[r²SCAN+rVV10] a-Hf25.6Si5.7Al2.4O66.3 (remark: a learned potential made the glass): density ρ = 7.814 g cm⁻³, elastic modulus = 131 GPa, average cation coordination number = 5.75, average bond length = 2.030 Å, ΔEf = -3.54 eV/atom
[r²SCAN] a-Hf24.6Lu16.4O29.5N29.5 (remark: a learned potential made the glass): static dielectric constant = 22.1
[r²SCAN] a-La29.4Zr10.3O51.2N9 (remark: a learned potential made the glass): static dielectric constant = 25.9
[r²SCAN with HSE06's shift] a-Zn32.6Ga9.3In4.7O53.5 (remark: a learned potential made the glass): RI at 633 nm = 2.030
[r²SCAN with HSE06's shift] amorphous germanium-tellurium-selenium (25 at.% Ge, 27 at.% Te and 48 at.% Se) (remark: a learned potential made the glass): RI at 1550 nm = 2.830
[a learned potential] melt-quenched amorphous 66.2SiO2-27.1Al2O3-6.7Y2O3 (mol%): density ρ = 2.733 g cm⁻³, atomic number density = 73.28 atoms/nm³, average cation coordination number = 4.36
[r²SCAN] amorphous germanium-arsenic-tellurium (29 at.% Ge, 22 at.% As and 49 at.% Te) (remark: a learned potential made the glass): static dielectric constant = 23.2
[r²SCAN with HSE06's shift] amorphous germanium-tellurium-sulfur (42 at.% Ge, 20 at.% Te and 38 at.% S) (remark: a learned potential made the glass): RI at 1550 nm = 3.099
[a learned potential] amorphous Si50Y36Al14 oxide: density ρ = 3.462 g cm⁻³, atomic number density = 73.66 atoms/nm³, average cation coordination number = 4.967
[r²SCAN with HSE06's shift] a-Al19.7Si12.3B9O41.9N17.1 (remark: a learned potential made the glass): calculated optical band gap Eg from the Tauc plot = 5.45 eV, RI at 633 nm = 1.741
[r²SCAN+rVV10] a-Si24.4La14.4O42.8N18.4 (remark: a learned potential made the glass): density ρ = 4.329 g cm⁻³, elastic modulus = 91.0 GPa, average cation coordination number = 5.07, average bond length = 2.109 Å, ΔEf = -2.69 eV/atom
[r²SCAN with HSE06's shift] a-Li15.2Si13B11.7Al3.5O56.5 (remark: a learned potential made the glass): calculated optical band gap Eg from the Tauc plot = 6.88 eV, RI at 633 nm = 1.535